* LuBr<sub>3</sub> (lutetium tribromide) [P6<sub>3</sub>/m]: r²SCAN+D3(BJ) atomic volume 32.2 Å³/atom